| Compound | System | Method | Remark | Harmonic frequency ω [cm⁻¹] | Harmonic wavenumber ν̃ of the deuterated analogue (D instead of H) [cm⁻¹] |
|---|---|---|---|---|---|
| (101) surface of α-cristobalite SiO2 with 4.9 Q³ silanols/nm² | band of the O-H stretch of hydrogen-bonded OH bonded to Si (one mode per cell) at the reacting site before the step O-MoCl3(OH)* + H2O → O-MoCl2(OH)2* + HCl (earlier: MoCl5 binds at O-H and loses Cl as HCl, then H2O replaces the grafted group's Cl with OH, releasing HCl), cell area 1.6 nm² | r2SCAN+rVV10 | such values missed their lab check in r2SCAN+rVV10 | 3649 | 2658 |